First-principles data

When oxygen vacancy near the GeO₂/Ge(111) interface (2.3 Å into the amorphous GeO2 from interface 1, at a site bonded to 2 Ge) is calculated with TASK (remark: one site in one model; shallow levels aren't counted), the q for all EF within the Ge band gap is 0.00 e.